{"compound": "cubic Ag₂Se", "space_group": "No. 224", "system": "at 1 GPa", "expt.": "Ag2Se (orthorhombic, P212121) at ambient pressure: band gap 0.15 eV", "method": "PBE0@PBE", "calculated E_gap [eV]": 3.39}
{"compound": "monoclinic Ga₄AlP₅", "space_group": "No. 8", "system": "+1% biaxial strain in the (001) plane", "method": "HSE06@PBE", "calculated E_gap [eV]": 2.19}
{"compound": "monoclinic OsRu₃As₈", "space_group": "No. 12", "method": "GGA-PBE", "calculated E_gap [eV]": 0.53}
{"compound": "trigonal Mg₂Br₃I", "space_group": "No. 156", "system": "at 3 GPa", "method": "GW (G₀W₀@LDA)", "calculated E_gap [eV]": 4.77}